Computed values

## face-centered cubic Rh, migration of the Nb_Rh–V_Rh pair, path: the lowest for long-range travel
RPBE results
remark: a rival form or path lies close; the same calculation in PBEsol missed its lab check
migration volume (positive if pressure raises the barrier): 3.2 Å³
slope of the migration barrier with tensile biaxial strain in the (111) plane (minimum over orientations): -90 meV/%
slope of the migration barrier with tensile biaxial strain in the (111) plane (maximum over orientations): -50 meV/%
slope of the migration barrier with tensile strain under uniaxial stress along [100] (minimum over orientations): -122 meV/%
slope of the migration barrier with tensile strain under uniaxial stress along [100] (maximum over orientations): 46 meV/%

## low-density a-InGaZnO4 model with ρ = 5.24 g·cm⁻³, Ga atom (bonded to 4 O; 3.65 Å from the defect) at an O vacancy (charge 0; the missing O was bonded to 2 Ga and 1 Zn; nearest metals Zn at 1.4 Å, Ga at 1.7 Å, Ga at 2.8 Å, Ga at 3.6 Å and In at 3.7 Å)
HSE06 on r²SCAN geometries results
remark: such values missed their lab check; a learned potential made the glass
quadrupole coupling C_Q of ⁷¹Ga: 15.7 MHz

## TiN(100) (clean surface), p-toluidine adsorbed, 1.16 nm² cell
r²SCAN+rVV10 results
remark: not checked against measurements
molecular adsorption energy (negative if bound): -1.52 eV

## isolated Ru adatom on Ru(0001) with 0.25 ML of Ag substituted into the surface layer
transition-state theory on PBEsol results
remark: not checked against measurements; the added element's arrangement is assumed
rate per path of hopping in the easiest direction (25 °C): 1.7e-21 s⁻¹
rate per path of hopping in the easiest direction (100 °C): 9.2e-15 s⁻¹
rate per path of hopping in the easiest direction (250 °C): 4.3e-07 s⁻¹
rate per path of hopping in the easiest direction (400 °C): 0.0077 s⁻¹

## hydroxylated (101) face of α-cristobalite SiO2 with 4.9 OH nm⁻² present as single silanols, band of the skeletal bend at C bonded to three C and Hf (mixed with the C-C stretch of CH3 bonded to C; 4 modes per cell) at the reacting site after the step O-H* + Hf(MeCp)2Me(OMe) → O-Hf(MeCp)2(OMe)* + CH4, 1.6 nm² cell
DFT-PBEsol results
remark: not checked against measurements; the product may have lower forms
infrared intensity (per cell, field normal to the surface): 0.5 km/mol

## gaseous CHFCl2, name: dichlorofluoromethane
B2GP-PLYP-D3(BJ)//ωB97X-D3(BJ) results
vertical ionization energy: 11.75 eV
adiabatic ionization energy: 11.26 eV

## the reaction AlCl4* → AlCl3* + Cl* on Al-terminated Al3Ti(110)
harmonic transition-state theory on optB88-vdW//rev-vdW-DF2 results
remark: the same calculation in rev-vdW-DF2 missed its lab check on barriers
log10 of the forward rate constant in s⁻¹ (200 °C): 12.2
log10 of the forward rate constant in s⁻¹ (300 °C): 12.3
log10 of the forward rate constant in s⁻¹ (400 °C): 12.3
log10 of the backward rate constant in s⁻¹ (300 °C, per site at unit coverages): 8.8

## amorphous Ga-Zn oxide (Ga:Zn = 5:1), O atom (bonded to 3 Ga; 3.44 Å from the defect) at interstitial H (charge +1; as a hydroxyl; nearest metals Ga at 2.5 Å, Ga at 2.5 Å, Zn at 2.6 Å, Zn at 2.9 Å and Ga at 3.1 Å)
LAK on r²SCAN geometries results
remark: such values missed their lab check; a learned potential made the glass
quadrupole coupling C_Q of ¹⁷O: 5.53 MHz